Formula  Symmetry  System  Functional  Remark  Result  measured
Ir7Pt  Cmmm  -1.2% biaxial strain in the (010) plane  vdW-DF-C09  -  mean density of states in a window of roughly ±0.2 eV centred on EF 0.956 states/eV per atom; energy relative to the unstrained structure 6.629 meV atom⁻¹; avg. in-plane stress (+ = tension) -6.893 GPa  -
TaSiC2  P63mc  -  SevenNet-0 (machine-learned potential)  doubtful: it relaxed to a cell whose proportions differ from the given one's by over 8%  bulk modulus 187 GPa  -
ordered Mg0.75Cd0.125Zn0.125Se  C2/m  -  HSE06@PBE  -  computed band gap 1.33 eV  -
GaAs (gallium arsenide)  P6_3/mmc  -  PBE+D3  -  bulk modulus 75 GPa  GaAs (F-43m): bulk modulus = 76 GPa (polycrystal, 298 K)